Formula & System & Method & Remark & Result \\
\hline
Pbca ZrO2 doped with 3.12% Ge on the cation sublattice plus 1.56% uncompensated vacancies on the O sublattice & stress-free, one quasi-random Zr31GeO63 cell & HSE06 on r²SCAN+rVV10 geometries & not checked against measurements & energy of the highest filled state with respect to the polar Pca2_1 phase's, with the anions as the alignment reference -0.01 eV; ΔE_CBM vs polar Pca21 phase (anion alignment) 0.00 eV \\
a-InGaZnO4 at a low density of 5.53 g/cm³ & Zn atom (bonded to 4 O; 1.99 Å from the defect) at an O vacancy (charge +2; the missing O was bonded to 2 In, 1 Ga and 1 Zn; nearest metals Ga at 2.0 Å, Zn at 2.0 Å, In at 2.2 Å, In at 2.7 Å and In at 2.8 Å) & LAK on r²SCAN geometries & such values missed their lab check; a learned potential made the glass & ⁶⁷Zn NMR quadrupolar coupling parameter C_Q 22.5 MHz \\
180° DW on (110) in o-Hf0.5Zr0.5O2 (Pca21) & with the tetragonal pattern reversed and the polar layers in register, cations ordered in planes that alternate along b & DFT-PBEsol & not checked against measurements & domain wall energy 159.4 mJ/m²; activation energy for concerted one-step motion of the full wall with oxygen crossing the cation plane 54.5 mJ/m²; ΔP_wall, oxygen crossing the cation plane 133.8 μC cm⁻² \\
NaCl-type GaN with 12.5% Ca and 12.5% Zr substitution on the cation sublattice & stress-free, one quasi-random Ga36Ca6Zr6N48 cell & r²SCAN+rVV10 & this method missed its lab check & total energy relative to the wurtzite structure 463.2 meV per formula unit \\
bare β-Ga2O3 (010) surface & C atom (in C5H7O2; bonded to O and 2 C; one of 2 alike) of reacted acetylacetone (enol) (split into C5H7O2 (on Ga) and H (on O)), coverage 0.73 per nm² & r²SCAN ΔSCF on r²SCAN+rVV10 geometries & its lab check passed, but had no case like this; the surface is metastable, as it has a lower form; other products may be lower; less sure, as electrons probably drifted into a level that the hole pulls down & C 1s XPS binding energy referred to the vacuum level of the surface before adsorption and calibrated to a single measured peak 293.29 eV \\
4H-SiC(000-1) with single-bilayer steps and hydrogen passivation everywhere but the reaction site & reaction C2H4(g) → C2H4* (addition to dangling bonds; one C atom bonds to the bare site) at a bare Si atom at a step's edge, a neighbouring Si bears H, 2.62 nm² cell & r²SCAN+rVV10 & - & ΔZPE of reaction (separated reactants → product) 0.02 eV \\
single Co adatom on Cu(100) with 0.25 ML Al substituted into the top layer & - & r²SCAN+rVV10 & the added element's arrangement is assumed & minimum adatom–Cu distance at the TS of the lowest-barrier hop 2.29 Å; height above the topmost atom of the clean surface at the saddle point of the lowest-barrier hop 1.81 Å; net Bader charge at the saddle point of the lowest-energy hopping path -0.21 e; adatom spin moment magnitude (Hirshfeld) at the lowest-barrier hopping saddle point 2.11 μ_B \\
amorphous InGaZnO_x (In/Ga/Zn molar ratio 3/1/2) & O atom (bonded to 2 In and 1 Ga; 3.41 Å from the defect) at interstitial H (charge -1; as a hydroxyl; nearest metals Ga at 2.4 Å, In at 2.6 Å, In at 2.7 Å, Zn at 3.3 Å and In at 3.6 Å) & DFT-r2SCAN & such values missed their lab check; a learned potential made the glass; it may ionize in a larger cell; metals trap two of the electrons, and in HSE06 such forms are almost never as stable as charge +1 & nuclear quadrupole coupling constant C_Q of ¹⁷O 5.12 MHz; EFG asymmetry parameter η 0.18 \\